DFT results

CdHg2S2Se (R3m, No. 160); PET-OMAD-S (machine-learned potential); shear modulus (Hill average): 13.65 GPa; Young's modulus (Hill average): 37.83 GPa; elastic constant C11: 76.48 GPa; elastic constant C12: 48.99 GPa; elastic constant C13: 40.26 GPa; elastic constant C33: 84.97 GPa